Simulation summary

| Formula | Symmetry | Case | Theory | Remark | Result |
|---|---|---|---|---|---|
| Sr3Al2Ge4 | C2/m | - | HSE06 with spin–orbit coupling | - | n_i at 300 K 9.3e+18 cm^-3; n_i at 600 K 2.2e+19 cm^-3; n_i at 900 K 4.4e+19 cm^-3 |
| BaSiO3 (barium metasilicate) | C2/c, no. 15 | electron carriers | HSE06 with spin–orbit coupling | - | thermopower S with 1e+18 carriers/cm³ at 300 K -396 μV/K; thermopower S with 1e+19 carriers/cm³ at 300 K -206 μV/K; thermopower S with 1e+20 carriers/cm³ at 300 K -65 μV/K |
| RuSbP | Pmn2_1, no. 31 | hole carriers | r²SCAN with spin–orbit coupling | The undoped crystal's own electrons and holes change the coefficient by 10 μV/K or more up to 10¹⁸ per cm³ at 300 K, up to 10²⁰ at 600 K and up to 10²⁰ at 900 K, and the second set's often at heavier doping and lower temperature too. Those values hang on the gap, and on giving electrons and holes the same relaxation time. r2SCAN usually makes a gap too narrow. HSE06 gives these bands a gap of 0.61 eV | thermopower S with 1e+18 carriers/cm³ at 600 K 6 μV/K; thermopower S with 1e+19 carriers/cm³ at 600 K 122 μV/K; thermopower S with 1e+20 carriers/cm³ at 600 K 241 μV/K; thermopower S with 1e+21 carriers/cm³ at 600 K 124 μV/K |
| KPrGeSe4 | P2_1, no. 4 | - | r²SCAN+rVV10 and r²SCAN | - | maximum longitudinal piezoelectric stress coefficient 0.43 C m⁻²; longitudinal piezoelectric d constant maximised over direction 8.4 pC/N; maximum piezoelectric strain constant in shear 11.3 pC/N; absolute value of the hydrostatic piezoelectric charge coefficient 4.5 pC/N; effective g_33 along the optimum direction 78.6 mV m/N; highest electromechanical coupling constant K² (thickness mode) 3.1 % |